Calculated properties

HSE06 on r2SCAN+rVV10 geometries predicts that the antipolar Pbca phase of Hf0.5Zr0.5O2 with Mg substituted on 3.12% of the cation sites and 1.56% of the O sites vacant for charge compensation (+2% biaxial strain relative to the polar phase's (001) plane, lowest-energy orientation for this phase, one Zr16Hf15MgO63 SQS cell) (remark: not checked against measurements) has a relative energy with respect to the ferroelectric Pca2_1 film of -12.5 meV per formula unit.